Computed values

Within rev-vdW-DF2 on r2SCAN+rVV10 geometries, single Se atom on free-standing 1L h-BN with a four-atom vacancy of one N plus its three first neighbours (remark: barely checked against measurements; bonds of the sheet break open) is found to have an energy relative to an adatom on the pristine sheet (at its deepest site) of -4.39 eV.